DFT results

cubic perovskite BaNbO3 (Pm-3m) by r²SCAN → λ_ep⟨(ħω)²⟩ with the r²SCAN functional 474 meV², logarithmically averaged phonon energy ħω_log 38.1 meV
Ca2MgAsN (Ima2) by r²SCAN → density 3.36 g cm⁻³, decomposition energy ΔE_d (compound minus competing phases) 33 meV atom⁻¹, cohesive energy of the solid 3.87 eV/atom
RhSi2P2 (C2/c) by r²SCAN → density 4.43 g cm⁻³, cohesive energy of the solid 4.67 eV/atom, DOS(E_F) 0.264 per eV per atom
Rb2HfAs2 (Ibam) by r2SCAN+rVV10 → net spin moment 0.00 Bohr magnetons per atom
LiSmSe2 (P3m1), temperature: 300, carriers: holes, doping: 19 by strained cells' stresses (PBEsol) → input longitudinal modulus for the AMSET calculation 52 GPa
Sc4N3S (C2/m) by phonons alone in r2SCAN, at 300 K → mean free path of conduction electrons at 300 K with the r2SCAN meta-GGA 10.6 nm
Th2Al (I4/mcm) by r2SCAN+rVV10, from the Fermi surface → mean plasma frequency 4.06 eV
RhAsS (P213) by r2SCANh → net spin moment 0.00 Bohr magnetons per atom
VH (vanadium monohydride) (I-4m2) by r²SCAN → calculated band gap E_g 0.00 eV
Ni4Zn3Ge (Im-3m) by r²SCAN → density 8.94 g cm⁻³, decomposition energy ΔE_d (compound minus competing phases) 19 meV atom⁻¹, cohesive energy of the solid 3.60 eV/atom, DOS(E_F) 0.50 per eV per atom
Li2La3O6 (Fmmm), non-spin-polarized by r²SCAN → atomic volume 12.9 A^3/atom
Na2ZnS2 (Ibam), temperature: 300, bands: hse06, carriers: holes, doping: 19 by AMSET (r2SCAN's bands fitted to HSE06's, with spin-orbit coupling) → fraction of hole scattering due to polar phonons in the pure crystal at 300 K 96 %, 1/τ_POP (holes, pure crystal, 300 K) 294.4 per ps, Seebeck coefficient calculated with AMSET at 300 K and a hole concentration of 10¹⁹ cm⁻³ 409 μV K⁻¹